1. PrSbTe (P4/nmm): r2SCAN+rVV10 interband part of Im ε(ω) at a photon energy of 3 eV 11, interband part of Im ε(ω) at a photon energy of 5 eV 13
2. AgSb (Cmcm): r2SCAN+rVV10 interband part of Im ε(ω) at a photon energy of 3 eV 10, interband part of Im ε(ω) at a photon energy of 5 eV 5.6